Computed values

PBEsol on HSE06 geometries predicts that interstitial O in HfO2 (space group Pca21) (charge -1, spin 1/2, about C1 symmetry, nucleus: Hf with 8 O at 2.06 to 2.49 Å, 2.1 Å from the atom with the most spin) (remark: this charge is never the stable one; the electron may be partly the host's own; the isotropic part lacks core polarization) has an isotropic ¹⁷⁷Hf hyperfine coupling a of -19.9 MHz and an axial ¹⁷⁷Hf hyperfine coupling b (A∥ = a + 2b) of 0.97 MHz. HSE06 predicts that silicon replacing hafnium in ordered Hf₀.₅Zr₀.₅O₂ (space group Pc, monoclinic) (polar orthorhombic phase, Hf and Zr in alternate (001) planes, charge +1, spin 1/2, about C1 symmetry, nucleus: Hf with 7 O at 2.04 to 2.22 Å, 2.04 Å from the atom with the most spin) (remark: the isotropic part lacks core polarization) has an isotropic ¹⁷⁷Hf hyperfine coupling a of -26.7 MHz and an axial ¹⁷⁷Hf hyperfine coupling b (A∥ = a + 2b) of 0.59 MHz.